| Crystal | Symmetry | System | Method | Remark | Result |
|---|---|---|---|---|---|
| BaPbSe2 | Fd-3m | K on Ba's site | r2SCAN, against HSE06's band edges | with a trapped carrier that spread in a larger cell | acceptor ionization energy 0.37 eV; trap depth of the deepest defect level, relative to the nearest band edge 0.37 eV |
| TiRuO3 | R-3 | N on O's site | r2SCAN+rVV10, against HSE06's band edges | - | acceptor ionization energy 0.95 eV; trap depth of the deepest defect level, relative to the nearest band edge 0.67 eV; photon energy at the acceptor emission maximum 0.78 eV; classical capture barrier height in the configuration coordinate diagram 0.87 eV |
| TlAgCd2As2Se6 | I-42m | Ge on As's site | r2SCAN+rVV10, against HSE06's band edges | - | acceptor ionization energy 0.55 eV; trap depth of the deepest defect level, relative to the nearest band edge 0.55 eV |
| Al₄SiCN₄ | R3m | substitutional Be on the Al site (Be_Al) | r2SCAN, against HSE06's band edges | - | acceptor ionization energy 1.26 eV; trap depth of the deepest defect level, relative to the nearest band edge 1.26 eV |
| lambda-tantalum pentoxide | - | substitutional Zr on the Ta site (Zr_Ta) | r2SCAN, against HSE06's band edges | - | acceptor ionization energy 0.30 eV; trap depth of the deepest defect level, relative to the nearest band edge 0.30 eV |
| Si2PNCl2 | P3 | S on Cl's site | r2SCAN+rVV10, against HSE06's band edges | - | acceptor ionization energy 2.18 eV; trap depth of the deepest defect level, relative to the nearest band edge 1.57 eV; photon energy at the acceptor emission maximum 1.02 eV; classical capture barrier height in the configuration coordinate diagram 0.47 eV |
| AlRhBr₂Cl₄ | C2/c | substitutional Be on the Al site (Be_Al) | r2SCAN+rVV10, against HSE06's band edges | - | acceptor ionization energy 1.19 eV; trap depth of the deepest defect level, relative to the nearest band edge 1.19 eV |
| Li2Mg5In2O9 | Cm | Li vacancy | r2SCAN+rVV10, against HSE06's band edges | - | acceptor ionization energy 1.52 eV; trap depth of the deepest defect level, relative to the nearest band edge 1.52 eV |
| MgIn₂Se₄ (magnesium indium selenide) | I4̄ | substitutional As on the Se site (As_Se) | r2SCAN+rVV10, against HSE06's band edges | - | acceptor ionization energy 1.37 eV; trap depth of the deepest defect level, relative to the nearest band edge 0.93 eV; photon energy at the acceptor emission maximum 0.50 eV; classical capture barrier height in the configuration coordinate diagram 0.15 eV |
| LiZn₂InTe₄ | P222₁ | substitutional Sb on the Te site (Sb_Te) | r2SCAN+rVV10, against HSE06's band edges | - | acceptor ionization energy 0.91 eV; trap depth of the deepest defect level, relative to the nearest band edge 0.91 eV; photon energy at the acceptor emission maximum 0.61 eV; classical capture barrier height in the configuration coordinate diagram 0.25 eV |
| In₂Ga₇Te₉ | C2/m | substitutional Cd on the In site (Cd_In) | r2SCAN+rVV10, against HSE06's band edges | - | acceptor ionization energy 0.37 eV; trap depth of the deepest defect level, relative to the nearest band edge 0.37 eV; photon energy at the acceptor emission maximum 1.31 eV; classical capture barrier height in the configuration coordinate diagram 2.98 eV |
| KAsS₂ | R3̄ | substitutional P on the S site (P_S) | r2SCAN+rVV10, against HSE06's band edges | - | acceptor ionization energy 1.04 eV; trap depth of the deepest defect level, relative to the nearest band edge 1.04 eV; photon energy at the acceptor emission maximum 1.21 eV; classical capture barrier height in the configuration coordinate diagram 0.99 eV |
| GaO (gallium monoxide) | Pbca | substitutional N on the O site (N_O) | r2SCAN, against HSE06's band edges | - | acceptor ionization energy 1.12 eV; trap depth of the deepest defect level, relative to the nearest band edge 1.12 eV |
| LiCd₈Be₆AlTe₁₆ | P4̄ | substitutional Sb on the Te site (Sb_Te) | r2SCAN+rVV10, against HSE06's band edges | - | acceptor ionization energy 0.77 eV; trap depth of the deepest defect level, relative to the nearest band edge 0.77 eV; photon energy at the acceptor emission maximum 1.30 eV; classical capture barrier height in the configuration coordinate diagram 1.74 eV |
| CsAgSiTe₃ | C2/m | Ag vacancy defect (Vac_Ag) | r2SCAN+rVV10, against HSE06's band edges | - | acceptor ionization energy 0.54 eV; trap depth of the deepest defect level, relative to the nearest band edge 0.54 eV |
| CsSbS₂ | C2/c | substitutional Sn on the Sb site (Sn_Sb) | r2SCAN+rVV10, against HSE06's band edges | - | acceptor ionization energy 1.23 eV; trap depth of the deepest defect level, relative to the nearest band edge 1.23 eV |
| Cd₃GeTe₄ | I4̄2m | H at an interstitial site (Hᵢ) | r2SCAN+rVV10, against HSE06's band edges | - | acceptor ionization energy 0.45 eV; trap depth of the deepest defect level, relative to the nearest band edge 0.45 eV; E_f(H_i⁺, EF = E_VBM) 1.23 eV |
| Mg₂HgTe₃ | Cmc2₁ | substitutional Sb on the Te site (Sb_Te) | r2SCAN+rVV10, against HSE06's band edges | - | acceptor ionization energy 0.74 eV; trap depth of the deepest defect level, relative to the nearest band edge 0.74 eV; photon energy at the acceptor emission maximum 1.14 eV; classical capture barrier height in the configuration coordinate diagram 1.03 eV |
| Zn2SnO4 | P4122 | Li on Zn's site | r2SCAN, against HSE06's band edges | - | acceptor ionization energy 0.88 eV; trap depth of the deepest defect level, relative to the nearest band edge 0.88 eV |
| ZrIBr₂ | C2 | H at an interstitial site (Hᵢ) | r2SCAN+rVV10, against HSE06's band edges | - | acceptor ionization energy 0.99 eV; trap depth of the deepest defect level, relative to the nearest band edge 0.07 eV; E_f(H_i⁺, EF = E_VBM) 0.49 eV |
| Ca₁₃Bi₃Se₄I₉ | R3 | substitutional Na on the Ca site (Na_Ca) | r2SCAN, against HSE06's band edges | - | acceptor ionization energy 0.68 eV; trap depth of the deepest defect level, relative to the nearest band edge 0.68 eV; photon energy at the acceptor emission maximum 0.84 eV; classical capture barrier height in the configuration coordinate diagram 0.36 eV |
| Mg₄ZnO₅ | I4/m | substitutional N on the O site (N_O) | r2SCAN, against HSE06's band edges | - | acceptor ionization energy 2.07 eV; depth of the deepest N level 2.07 eV |
| CdZn₂BeTe₄ | I4̄2m | substitutional Sb on the Te site (Sb_Te) | r2SCAN+rVV10, against HSE06's band edges | - | acceptor ionization energy 0.51 eV; trap depth of the deepest defect level, relative to the nearest band edge 0.51 eV; photon energy at the acceptor emission maximum 1.80 eV; classical capture barrier height in the configuration coordinate diagram 3.83 eV |
| KAgZnSiO4 | Pc | B on Si's site | r2SCAN, against HSE06's band edges | - | acceptor ionization energy 1.57 eV; trap depth of the deepest defect level, relative to the nearest band edge 1.57 eV |